Within LAK on r2SCAN geometries, an O atom (bonded to 4 Zn at 1.93 to 2.10 Å) in indium zinc oxide (amorphous, 1 In per 5 Zn) (quenched structure 6, no defects) (remark: such values missed their lab check; a learned potential made the glass) is found to have a quadrupole coupling C_Q of ¹⁷O of -2.41 MHz.
An O atom (bonded to 4 Zn; 3.74 Å from the defect) at interstitial H (charge -1; as a hydroxyl; nearest metals Zn at 2.5 Å, Zn at 2.5 Å, Zn at 2.6 Å, Zn at 2.6 Å and Zn at 2.9 Å) in gallium zinc oxide (amorphous, 1 Ga per 5 Zn) was studied in HSE06 on r2SCAN geometries (remark: such values missed their lab check; a learned potential made the glass; it may ionize in a larger cell; metals trap two of the electrons, and in HSE06 such forms are almost never as stable as charge +1; includes a lasting rearrangement of the glass), where its quadrupole coupling C_Q of ¹⁷O equals -2.10 MHz.
An O atom (bonded to 1 Ga and 3 Zn; 3.86 Å from the defect) at an O vacancy (charge +2; the missing O was bonded to 4 Zn; nearest metals Zn at 2.2 Å, Zn at 2.6 Å, Zn at 2.8 Å, Ga at 3.1 Å and Zn at 3.3 Å) in gallium zinc oxide (amorphous, 1 Ga per 2 Zn) was studied in HSE06 on r2SCAN geometries (remark: such values missed their lab check; a learned potential made the glass; includes a lasting rearrangement of the glass), where its quadrupole coupling C_Q of ¹⁷O equals 2.38 MHz.
An O atom (bonded to 3 Zn; 2.51 Å from the defect) at an O vacancy (charge +2; the missing O was bonded to 3 Zn; nearest metals Zn at 2.1 Å, Zn at 2.2 Å, Zn at 2.8 Å, Zn at 2.8 Å and Zn at 3.2 Å) in indium zinc oxide (amorphous, 1 In per 2 Zn) was studied in HSE06 on r2SCAN geometries (remark: such values missed their lab check; a learned potential made the glass), where its quadrupole coupling C_Q of ¹⁷O equals 4.15 MHz.